Simulation summary

1. BaRhIrGa2 in I-4m2: r²SCAN interband contribution to ε2 at 3 eV 9.8, interband contribution to ε2 at 5 eV 6.4
2. Cu1 Mg3 Pt3 Zn2 in P-62m: r²SCAN ⟨q_Bader⟩(Mg) 1.60 e, ⟨q_Bader⟩(Pt) -1.50 e, ⟨q_Bader⟩(Cu) -0.78 e, ⟨q_Bader⟩(Zn) 0.24 e
3. Mo2 Sb1 Se2 in P2_1/m: r²SCAN elastic stiffness C46 7.6 GPa
4. Ru1 Sc3 Te2 Zr3 in P-62m: r²SCAN Sc 3d PDOS per atom integrated over occupied states 1.9, occupied Sc 3d band centre relative to EF -1.53 eV, Zr 4d PDOS per atom integrated over occupied states 3.1, occupied Zr 4d band centre relative to EF -1.70 eV, Ru 4d PDOS per atom integrated over occupied states 7.3, occupied Ru 4d band centre relative to EF -2.65 eV
5. As1 Sb5 Sc6 in C2/m: r²SCAN As 4s PDOS per atom integrated over occupied states 1.6, occupied As 4s band centre relative to EF -10.93 eV, As 4p PDOS per atom integrated over occupied states 4.1, occupied As 4p band centre relative to EF -2.81 eV
6. Ca1 O4 Rh2 in Fd-3m: HSE calculated band-gap energy 3.12 eV
7. Cr1 Si2 Zr6 in P-62m: r²SCAN enthalpy of formation -0.41 eV atom⁻¹
8. C22H28MnN6O10S2 in P-1: r2SCAN+rVV10 enthalpy of formation -0.41 eV atom⁻¹
9. Al3 Cu1 Hf3 Si2 in P-62m: r²SCAN elastic stiffness C11 236 GPa, elastic stiffness C12 102 GPa, elastic stiffness C13 95.4 GPa, elastic stiffness C33 230 GPa, elastic stiffness C44 114 GPa
10. Cs2H2Po in C2/c: r2SCAN+rVV10 Cs 5p PDOS per atom integrated over occupied states 6.0, band center ε_5p − E_VBM of occupied Cs states -8.71 eV, H 1s PDOS per atom integrated over occupied states 1.0, band center ε_1s − E_VBM of occupied H states -7.33 eV, Po 6p PDOS per atom integrated over occupied states 5.4, band center ε_6p − E_VBM of occupied Po states -0.28 eV
11. Au1 Mn1 Zn2 in Fm-3m: r²SCAN lightness (L*) 73, CIELAB a* 15, CIELAB b* 9, colour coordinate C* (CIELAB) 18
12. MgV2(PO4)2(OH)2 in P-1: r2SCAN+U electron density-of-states effective mass 16 m_0, effective density of states in the conduction band at 300 K 1.6e+21 cm^-3, energy separation to the next conduction band of the same spin 0.14 eV, hole effective mass mh* 28 m_0, DOS effective mass m*_DOS (holes) 16 m_0, VB effective density of states at 300 K 1.6e+21 cm^-3
13. Hf3 Li14 O14 Rb2 in Immm: r²SCAN cohesive energy per atom with spin-orbit coupling (SOC) 4.98 eV atom⁻¹
14. Ca3Al2As4 in C2/c: GW (G0W0 from r2SCAN) calculated lowest direct bandgap 2.21 eV, renormalisation factor Z at the valence-band maximum 0.77, Z(CBM) 0.78, calculated Eg^SOC 2.18 eV, calculated lowest direct bandgap including spin-orbit interaction 2.18 eV
15. Ag2 Al1 Te3 in Cc: r2SCAN+rVV10 ⟨q_Bader⟩(Ag) 0.14 e, ⟨q_Bader⟩(Al) 1.97 e, ⟨q_Bader⟩(Te) -0.75 e
16. In1 Rh3 Y2 in P-3m1: r²SCAN bulk modulus 131 GPa
17. C9H10CoO9 in P-1: r2SCAN+U+rVV10 Co 3d PDOS per atom integrated over occupied states 7.2, band center ε_3d − E_VBM of occupied Co states -2.29 eV, H 1s PDOS per atom integrated over occupied states 0.5, band center ε_1s − E_VBM of occupied H states -7.11 eV, C 2p PDOS per atom integrated over occupied states 2.4, band center ε_2p − E_VBM of occupied C states -5.25 eV
18. Ir2 Ni1 Te4 in Fd-3m: r²SCAN Ni-site Vzz 0.00 ×10²¹ V/m², Te-site Vzz -11.4 ×10²¹ V/m², ηQ(Te) 0.00
19. Ba5 S1 Se4 in Immm: r2SCAN+rVV10 energy separation between the two highest valence bands 0.00 eV
20. YCo5P2 in Immm: r²SCAN atomic volume 12.5 Å³ per atom
21. Ba1 F8 Sr2 V1 in P2/m: r2SCAN+U elastic stiffness C44 28.4 GPa, elastic stiffness C55 28.6 GPa, elastic stiffness C66 30.3 GPa, elastic stiffness C15 -5.6 GPa, elastic stiffness C25 2.3 GPa, elastic stiffness C35 -2.1 GPa
22. La2Rh2Zn in C2/c: r²SCAN mean ε2 over 800–2500 nm (interband only, no Drude term) 33
23. K1 P1 Pd1 S4 in I4/mcm: r2SCAN+rVV10 electron band mass 0.64 m_0
24. Co2 Pt1 in Pnma: r²SCAN distance between nearest cobalt atoms 2.49 angstrom, Co–Pt nearest-neighbor distance 2.53 angstrom
25. As1 Cu1 Pd1 Sb1 Sr1 in P4/nmm, 121Sb Mössbauer spectroscopy: r²SCAN antimony isomer shift referenced to InSb 1.34 mm/s, quadrupole coupling eQV_zz at the Sb site -0.41 mm/s
26. KAcTe2 in P63/mmc: r2SCAN+rVV10 shifted to the HSE06 gap calculated optical absorption onset relative to Eg 0.40 eV, E_onset (direct absorption, α = 10/μm) 3.04 eV, α at 589 nm (direct transitions only) 0.00 per μm, theoretical maximum power conversion efficiency of a 0.5 μm thick solar cell from direct absorption 5.5 %
27. NdPt2Ge2 in P4/nmm: r²SCAN ε1 at 633 nm -4.6, imaginary part of the dielectric constant at a wavelength of 633 nm 12
28. Mn3Ge in Pm-3n: r²SCAN enthalpy of formation -0.08 eV atom⁻¹
29. Ga2 Ge1 La6 in Immm: r²SCAN average atomic basin volume of lanthanum from Bader analysis 30.3 Å³, average atomic basin volume of gallium from Bader analysis 29.4 Å³, average atomic basin volume of germanium from Bader analysis 39.6 Å³
30. F6 Gd1 K2 Rb1 in C2/m: r²SCAN magnetic moment 0.70 μ_B/atom
31. Ag2 Ca1 Cl8 In1 in P2/m: HSE calculated lowest direct bandgap 0.73 eV
32. Ga1 Ho1 Ni1 in Pnma: r²SCAN unscreened Drude plasma frequency ħω_p 3.60 eV, smallest principal value of unscreened ħω_p 2.91 eV, lowest plasmon energy ħω_pl 14.43 eV, localized surface plasmon resonance quality factor −ε1/ε2 at 633 nm 0.13, solar absorptance of an opaque sample 40 %, daylight transmission at 10 nm thickness 28 %